{"formula": "Mg3Zn5S6Te2", "sg": "P3m1", "xc": "r2SCAN+rVV10+SOC", "hole effective mass (harmonic mean over directions) [m_e]": 0.297}